Calculated properties

[HSE06 hybrid DFT] Al7P6As (R3m), neutral Al vacancy (site 6 of 7), 56-atom cell, from the pure elements (remark: doubtful: it includes the strain energy of another functional's geometry): formation energy E_f = 5.73 eV
[r²SCAN+rVV10] Ni3AuIn2 (P-6m2), neutral Au-on-In antisite (9-fold site), 36-atom cell, from the pure elements: formation energy E_f = 1.32 eV
[MACE-MPA-0 (machine-learned potential)] Mg5Zn (P4/mmm, #123), point defect O_i^0, 54-atom supercell, Zn-rich conditions: formation energy E_f = -4.47 eV
[rVV10] NbW2ReSe8 (Imm2, #44), point defect v_Se^0 (site 4 of 4), 24-atom cell, chemical potentials of the pure elements: formation energy E_f = 2.73 eV